Computed values

Ge1 O4 Si1 [I-4], lattice parameters set to SnSiO4 values by DFT (r2SCAN) => computed lowest direct bandgap 5.029 eV
Ba1 Bi1 [P-6m2] by MVS => computed lowest direct bandgap 1.097 eV
ZnN2F2 [C2/m] by HSE06+D3(BJ) => computed lowest direct bandgap 7.316 eV, isotropic shear modulus μ (Hill approximation) 10.36 GPa, Hill Young's modulus E_H 27.20 GPa, Poisson's ratio (Hill) 0.312
Al1 Na1 Se3 Sn1 Te1 [P1], pressurized to 6 GPa by hybrid DFT (HSE06) => computed lowest direct bandgap 2.594 eV
Mg2GeO4 [Imma], +1% uniaxial strain along [001] by DFT (PBEsol) => computed lowest direct bandgap 2.988 eV; vs lab value: Mg2GeO4 (spinel, Fd-3m): optical gap 5.1 eV (film, spectroscopic ellipsometry)
NaHgBiF6 [P3] by GW (G0W0@HSE06) => computed lowest direct bandgap 6.738 eV
Mg1 Se2 Te1 Zn2 [Imm2] by r²SCAN0 => computed lowest direct bandgap 3.197 eV
B3P2Sb [P3m1], -1% biaxial strain in the (0001) plane by DFT (r2SCAN) => computed lowest direct bandgap 1.899 eV